compound	system	method	remark	result
SiI3CH3 adsorbed on Si-terminated hexagonal MoSi2(10-11)	-	detailed balance with unit sticking on r2SCAN+rVV10//rev-vdW-DF2	the same calculation in rev-vdW-DF2 missed its lab check on binding energies	log10 of the desorption rate constant in s⁻¹ (200 °C) 10.4; log10 of the desorption rate constant in s⁻¹ (300 °C) 11.6; log10 of the desorption rate constant in s⁻¹ (400 °C) 12.4
the gas-phase ligand exchange AlH(CH3)2 + SiH3N(CH3)2 → AlH(N(CH3)2)(CH3) + SiH3CH3	-	PW6B95-D3(BJ)//ωB97X-D3(BJ)	not checked against measurements	activation enthalpy at 298 K (from separated reactants, singlet path) 1.1 kJ/mol
CuCl2(001) surface	reaction Cu(N2H4)* + N2H4(g) → Cu(N2H4)2* at a top Cu atom (originally bonded to 4 Cl), surface unit cell of 1.67 nm²	rev-vdW-DF2//r2SCAN+rVV10	not checked against measurements; a lower magnetic state may exist; a state may be metastable; its electronic state is in doubt	reaction energy of the ligand's uptake -1.26 eV
Si3H8(ads) on Ti5Si3(0001) with Si/Ti termination	-	detailed balance with unit sticking on rev-vdW-DF2	this method missed its lab check on binding energies; the program warned about an electronic state	log10 of the desorption rate constant in s⁻¹ (200 °C) -9.7; log10 of the desorption rate constant in s⁻¹ (300 °C) -4.9; log10 of the desorption rate constant in s⁻¹ (400 °C) -1.5
the reaction CHCHCHO* → CCHCHO* + H* on Cu(111)	-	harmonic transition-state theory on optB88-vdW//rev-vdW-DF2	the same calculation in rev-vdW-DF2 missed its lab check on barriers	log10 of the forward rate constant in s⁻¹ (200 °C) 3.2; log10 of the forward rate constant in s⁻¹ (300 °C) 4.9; log10 of the forward rate constant in s⁻¹ (400 °C) 6.1; log10 of the backward rate constant in s⁻¹ (300 °C, per site at unit coverages) 7.7
an adatom of Pt on free-standing monolayer 1T-HfS2	-	r2SCAN+rVV10	-	most stable charge with Fermi level in mid gap 0.00 e
the aqueous cleavage of the Si-N bond of Si(NH2)3-NHSiH3 (a cluster model of silicon nitride) by HF2⁻ with NH4⁺	3 further explicit waters, etchant at 1 mol/L, its parts already together, associative path	LC-ωPBE-D3(BJ)/SMD//B3LYP-D4	this method missed its lab check; probably overstates the barrier, as another protonated group would leave first; ωB97M-V's Si-N barriers are far below those from measured etch rates	Gibbs energy barrier at 25 °C (largest rise from the reactants or any minimum reached first, even off the path) 43.6 kJ/mol; log10 of the Eyring rate per bond in s⁻¹ (25 °C, 1 mol/L of preassociated etchant) 5.2
gas-phase reaction cyclo[C(CH3)CH2CH2CH2CH2CH] → cyclo[C(CH3)CCHCH2CH2CH2] + H2	-	ωB97M(2)//PBE0-D3(BJ)	not checked against measurements	reaction enthalpy at 298 K 297.7 kJ/mol
MgO	H in an interstitial position, charge 0, spin 1/2, about Td symmetry, nucleus: O with 1 H at 1.93 Å and 6 Mg at 2.06 to 2.19 Å, 1.93 Å from the atom with the most spin, mean of 4 alike	hybrid DFT (HSE06)	this charge is never the stable one	net p spin on the atom (in its PAW sphere) 0.093 electrons
polar orthorhombic (Pca21) HfO2 with Cr on 6.25% of the cation sites and compensating vacancies on 1.56% of the O sites	stress-free, one quasi-random Hf30Cr2O63 cell, single domain, axis 1 the long one and 3 along the polarization as counted from fluorite	r2SCAN+rVV10	-	clamped-ion piezoelectric constant e33 0.60 C/m²; internal-strain part of the piezoelectric constant e33 -2.06 C/m²; clamped-ion elastic constant C33 448 GPa
intermediate in the gas-phase ligand metathesis TiBr4 + BCl3 → TiBr3Cl + BBrCl2	singlet, both breaking and forming bonds present	ωB97M-V//ωB97X-D3(BJ)	not checked against measurements	enthalpy at 298 K relative to the separated reactants 39.0 kJ/mol
added hydrogen atom in amorphous Cu50Zr50	single cell, lowest-energy site, Zr neighbors at 2.03, 2.06, 2.08 and 2.09 Å, no ZPE	RPBE on rescaled r2SCAN geometries	the same calculation in r2SCAN missed its lab check on diffusion barriers; a learned potential made the glass	solution energy at the most stable site (per atom, from H2 gas) -0.64 eV